rhombohedral RbTmS2 (space group R-3m) was studied in r2SCAN+rVV10, where its √⟨u²⟩ per Cartesian component for Rb at 298 K equals 0.119 Å, its √⟨u²⟩ per Cartesian component for Tm at 298 K equals 0.083 Å and its √⟨u²⟩ per Cartesian component for S at 298 K equals 0.089 Å.
cubic Er2Mn2O7 (space group Fd-3m) was studied in r2SCAN+U, where its √⟨u²⟩ per Cartesian component for Er at 298 K equals 0.073 Å, its √⟨u²⟩ per Cartesian component for Mn at 298 K equals 0.050 Å and its √⟨u²⟩ per Cartesian component for O at 298 K equals 0.067 Å.
Within DFT-r2SCAN, Mn3Fe3Si2 (space group R3m) is found to have a √⟨u²⟩ per Cartesian component for Mn at 298 K of 0.078 Å, a √⟨u²⟩ per Cartesian component for Fe at 298 K of 0.078 Å and a √⟨u²⟩ per Cartesian component for Si at 298 K of 0.085 Å.
Within DFT-r2SCAN, rhombohedral Ca2LaNbO6 (space group R3) is found to have a √⟨u²⟩ per Cartesian component for Ca at 298 K of 0.087 Å, a √⟨u²⟩ per Cartesian component for La at 298 K of 0.086 Å, a √⟨u²⟩ per Cartesian component for Nb at 298 K of 0.068 Å and a √⟨u²⟩ per Cartesian component for O at 298 K of 0.095 Å.